Computed values

| compound | space group | functional | result |
|---|---|---|---|
| BaZn3Ga2 | C2/m | r²SCAN | states at the Fermi level per eV per atom of its element (Ba 5d) 0.36; states at the Fermi level per eV per atom of its element (Zn 3d) 0.010; states at the Fermi level per eV per atom of its element (Ga 4s) 0.023; states at the Fermi level per eV per atom of its element (Ga 4p) 0.42 |
| Y2MgRh3 | P-3m1 | r²SCAN | states at the Fermi level per eV per atom of its element (Y 4d) 0.31; states at the Fermi level per eV per atom of its element (Rh 4d) 0.20 |
| In15SnO24 | R-3 | r²SCAN | states at the Fermi level per eV per atom of its element (In 5s) 0.028; states at the Fermi level per eV per atom of its element (In 5p) 0.014; states at the Fermi level per eV per atom of its element (Sn 5s) 0.044; states at the Fermi level per eV per atom of its element (Sn 5p) 0.007; states at the Fermi level per eV per atom of its element (O 2p) 0.013 |
| Zr2IrZn6 | P-3m1 | r²SCAN | states at the Fermi level per eV per atom of its element (Zr 4d) 0.85; states at the Fermi level per eV per atom of its element (Ir 5d) 0.59; states at the Fermi level per eV per atom of its element (Zn 3d) 0.012 |
| Ni2Pt8Ge | C2/m | r²SCAN | states at the Fermi level per eV per atom of its element (Ni 3d) 0.75; states at the Fermi level per eV per atom of its element (Pt 5d) 0.72; states at the Fermi level per eV per atom of its element (Ge 4s) 0.072; states at the Fermi level per eV per atom of its element (Ge 4p) 0.22 |
| NiCrSe4 | P2/m | r2SCAN+rVV10 | states at the Fermi level per eV per atom of its element (Ni 3d) 0.18; states at the Fermi level per eV per atom of its element (Cr 3d) 0.27; states at the Fermi level per eV per atom of its element (Se 4p) 0.45 |
| Mg4InGa2 | P1 | r²SCAN | states at the Fermi level per eV per atom of its element (In 5s) 0.070; states at the Fermi level per eV per atom of its element (In 5p) 0.53; states at the Fermi level per eV per atom of its element (Ga 4s) 0.081; states at the Fermi level per eV per atom of its element (Ga 4p) 0.46 |
| Hf2Ni9Sn | P4/mmm | r²SCAN | states at the Fermi level per eV per atom of its element (Hf 5d) 0.080; states at the Fermi level per eV per atom of its element (Ni 3d) 0.12; states at the Fermi level per eV per atom of its element (Sn 5s) 0.015; states at the Fermi level per eV per atom of its element (Sn 5p) 0.26 |
| Ca4CuGa | I422 | r²SCAN | states at the Fermi level per eV per atom of its element (Ca 3d) 0.63; states at the Fermi level per eV per atom of its element (Cu 3d) 0.049; states at the Fermi level per eV per atom of its element (Ga 4s) 0.014; states at the Fermi level per eV per atom of its element (Ga 4p) 0.99 |
| CaEu2Cu2O6 | C2/c | r2SCAN+U | states at the Fermi level per eV per atom of its element (Ca 3d) 0.003; states at the Fermi level per eV per atom of its element (Eu 5d) 0.011; states at the Fermi level per eV per atom of its element (Eu 4f) 0.77; states at the Fermi level per eV per atom of its element (Cu 3d) 0.027; states at the Fermi level per eV per atom of its element (O 2p) 0.057 |
| Mn3Ni2RhAs3 | Amm2 | r²SCAN | states at the Fermi level per eV per atom of its element (Mn 3d) 0.31; states at the Fermi level per eV per atom of its element (Ni 3d) 0.42; states at the Fermi level per eV per atom of its element (Rh 4d) 0.52; states at the Fermi level per eV per atom of its element (As 4s) 0.032; states at the Fermi level per eV per atom of its element (As 4p) 0.25 |
| Ni6AuZnN2 | Fm-3m | r²SCAN | states at the Fermi level per eV per atom of its element (Ni 3d) 1.06; states at the Fermi level per eV per atom of its element (Au 5d) 0.088; states at the Fermi level per eV per atom of its element (Zn 3d) 0.003; states at the Fermi level per eV per atom of its element (N 2p) 0.44 |
| La5Ru3In2 | I213 | r²SCAN | states at the Fermi level per eV per atom of its element (La 5d) 0.60; states at the Fermi level per eV per atom of its element (La 4f) 0.088; states at the Fermi level per eV per atom of its element (Ru 4d) 0.57; states at the Fermi level per eV per atom of its element (In 5s) 0.065; states at the Fermi level per eV per atom of its element (In 5p) 0.70 |
| NbWRhIr | I-4m2 | r²SCAN | states at the Fermi level per eV per atom of its element (Nb 4d) 0.77; states at the Fermi level per eV per atom of its element (W 5d) 0.85; states at the Fermi level per eV per atom of its element (Rh 4d) 0.33; states at the Fermi level per eV per atom of its element (Ir 5d) 0.40 |
| MgSn | C2/m | r²SCAN | states at the Fermi level per eV per atom of its element (Sn 5s) 0.056; states at the Fermi level per eV per atom of its element (Sn 5p) 0.50 |
| Mg4Zr | I4/mmm | r²SCAN | states at the Fermi level per eV per atom of its element (Zr 4d) 1.36 |
| Sc2Os5B4 | Pbam | r²SCAN | states at the Fermi level per eV per atom of its element (Sc 3d) 0.19; states at the Fermi level per eV per atom of its element (Os 5d) 0.16; states at the Fermi level per eV per atom of its element (B 2p) 0.042 |
| CaPdPtGa2 | P4/nmm | r²SCAN | states at the Fermi level per eV per atom of its element (Ca 3d) 0.45; states at the Fermi level per eV per atom of its element (Pd 4d) 0.34; states at the Fermi level per eV per atom of its element (Pt 5d) 0.29; states at the Fermi level per eV per atom of its element (Ga 4s) 0.068; states at the Fermi level per eV per atom of its element (Ga 4p) 0.58 |
| Rh5CuAl4 | P4/mmm | r²SCAN | states at the Fermi level per eV per atom of its element (Rh 4d) 0.38; states at the Fermi level per eV per atom of its element (Cu 3d) 0.33; states at the Fermi level per eV per atom of its element (Al 3p) 0.091 |
| Ti6IrTe2 | P-62m | r²SCAN | states at the Fermi level per eV per atom of its element (Ti 3d) 1.01; states at the Fermi level per eV per atom of its element (Ir 5d) 0.25; states at the Fermi level per eV per atom of its element (Te 5s) 0.006; states at the Fermi level per eV per atom of its element (Te 5p) 0.029 |
| Cu2NiBS4 | I-4 | r²SCAN | states at the Fermi level per eV per atom of its element (Cu 3d) 0.18; states at the Fermi level per eV per atom of its element (Ni 3d) 0.43; states at the Fermi level per eV per atom of its element (B 2p) 0.013; states at the Fermi level per eV per atom of its element (S 3p) 0.19 |
| SrMg2PtSn | I4mm | r²SCAN | states at the Fermi level per eV per atom of its element (Sr 4d) 0.63; states at the Fermi level per eV per atom of its element (Pt 5d) 0.23; states at the Fermi level per eV per atom of its element (Sn 5s) 0.034; states at the Fermi level per eV per atom of its element (Sn 5p) 0.98 |
| Y2RuZn3 | R-3m | r²SCAN | states at the Fermi level per eV per atom of its element (Y 4d) 0.77; states at the Fermi level per eV per atom of its element (Ru 4d) 0.62; states at the Fermi level per eV per atom of its element (Zn 3d) 0.013 |
| Mg2Pd9Sb | P4/mmm | r²SCAN | states at the Fermi level per eV per atom of its element (Pd 4d) 0.86; states at the Fermi level per eV per atom of its element (Sb 5s) 0.086; states at the Fermi level per eV per atom of its element (Sb 5p) 0.35 |